Zr$_{6}$ZnSn$_{2}$ (P$\bar{6}$2m, hexagonal)
functional: DFT (r2SCAN)
L* (CIELAB colour): 75
CIE 1976 a* coordinate: 2
b* value: 6
CIELAB chroma: 6

Zr$_{10}$Bi$_{3}$Sb$_{3}$ (P$\bar{6}$2m, hexagonal)
functional: DFT (r2SCAN)
L* (CIELAB colour): 74
CIE 1976 a* coordinate: 4
b* value: 2
CIELAB chroma: 5